Calculated properties

Crystal & Space group & Case & Method & Remark & Surface energy [J/m2] \\
\hline
triclinic Ti$_4$Ir$_3$ & P-1, No. 2 & (1-11)-oriented surface & r²SCAN & - & 2.11 \\
defect chalcopyrite CdAl$_2$Te$_4$ & I-4, No. 82 & (101)-oriented surface & r²SCAN+rVV10 & may be polar & 0.50 \\
monoclinic Pb$_2$Te$_3$ & C2/c, No. 15 & (110)-oriented surface & r²SCAN+rVV10 & perhaps lowered by a distortion & 0.38 \\
orthorhombic Sc$_5$Sb$_4$Se & Immm, No. 71 & (103)-oriented surface & r²SCAN+rVV10 & - & 0.87 \\
hexagonal AuInO$_2$ & P6$_3$/mmc, No. 194 & (21-30)-oriented surface & r²SCAN & - & 0.98 \\
orthorhombic Ca$_2$Au$_3$In$_5$ & Cmc2$_1$, No. 36 & (131)-oriented surface & r²SCAN+rVV10 & - & 1.03 \\
CaPd3O4 & Pm-3n & (111) surface & r²SCAN & - & 1.58 \\
orthorhombic Ga$_3$PSe$_3$ & Pmn2$_1$, No. 31 & (142)-oriented surface & r²SCAN+rVV10 & - & 0.73 \\
tetragonal ordered CuIn$_{0.5}$Ga$_{0.5}$S$_2$ & I-4, No. 82 & (110)-oriented surface & r²SCAN & - & 0.66 \\
orthorhombic LaNiIn$_4$ & Cmcm, No. 63 & (100)-oriented surface, no spin & r²SCAN+rVV10 & - & 1.08 \\
trigonal Sr$_5$Ta$_4$O$_{15}$ & P-3c1, No. 165 & (0001)-oriented surface & r²SCAN & - & 0.83 \\
orthorhombic RbCuBr$_2$ & Cmcm, No. 63 & (112)-oriented surface & r²SCAN+rVV10 & - & 0.28 \\
cubic Sc$_3$MgN & Pm-3m, No. 221 & (310)-oriented surface & r²SCAN & - & 1.55 \\
tetragonal ordered CdSe$_{0.2}$S$_{0.8}$ & I-4, No. 82 & (210)-oriented surface & r²SCAN+rVV10 & - & 0.56 \\
tetragonal Ag$_2$TeI$_4$ & I4/m, No. 87 & (111)-oriented surface & r²SCAN+rVV10 & - & 0.25 \\
antiperovskite Ca$_3$BiN & - & (110)-oriented surface & r²SCAN & - & 0.99 \\
chalcopyrite ZnSnP2 & I-42d & (110) surface & r²SCAN+rVV10 & - & 0.96 \\
tetragonal Ba$_2$Ag$_3$InSn$_4$ & P-4m2, No. 115 & (112)-oriented surface & r²SCAN & - & 0.58 \\
Y8TiN6 & R-3 & (2-1-13) surface & r²SCAN & - & 1.14 \\
monoclinic Lu$_6$Te$_2$S & P2$_1$/c, No. 14 & (011)-oriented surface & r²SCAN & - & 0.92 \\
orthorhombic NaBa$_2$O & Cmme, No. 67 & (021)-oriented surface & r²SCAN & - & 0.26 \\
orthorhombic ScSbTe & Pnma, No. 62 & (101)-oriented surface & r²SCAN+rVV10 & - & 0.68 \\
monoclinic Sc$_3$Te$_2$Se$_2$ & C2/m, No. 12 & (31-1)-oriented surface & r²SCAN & - & 0.38 \\
orthorhombic Ba$_3$Au$_4$Sn$_4$ & Immm, No. 71 & (101)-oriented surface & r²SCAN & - & 0.66 \\